CoTi4N3 (P63/mmc), wavelength: 555, thickness: 200
functional: r²SCAN
b*: 6
CIE 1976 a,b chroma: 7
fraction of incident solar radiation absorbed by a flat surface: 39 %
daylight transmittance at a film thickness of 200 nm: 0.00 %
bandwidth of hyperbolic dispersion: 0.00 eV
difference in reflectivity between polarization directions at a wavelength of 555 nm: 8 points

Fe3Al4Ti9N16 (P3m1), wavelength: 555, thickness: 200
functional: r²SCAN
b*: 7
CIE 1976 a,b chroma: 11
fraction of incident solar radiation absorbed by a flat surface: 47 %
daylight transmittance at a film thickness of 200 nm: 0.00 %

TiB4 (Immm), wavelength: 350, thickness: 10
functional: PBEsol
b*: 2
CIE 1976 a,b chroma: 2
fraction of incident solar radiation absorbed by a flat surface: 46 %
daylight transmittance at a film thickness of 10 nm: 24 %
bandwidth of hyperbolic dispersion: 0.00 eV
difference in reflectivity between polarization directions at a wavelength of 350 nm: 16 points

LiMg6Ga3 (P63mc), wavelength: 300, thickness: 10
functional: PBEsol
b*: 0.0
CIE 1976 a,b chroma: 0.0
fraction of incident solar radiation absorbed by a flat surface: 22 %
daylight transmittance at a film thickness of 10 nm: 16 %
bandwidth of hyperbolic dispersion: 0.00 eV
difference in reflectivity between polarization directions at a wavelength of 300 nm: 8 points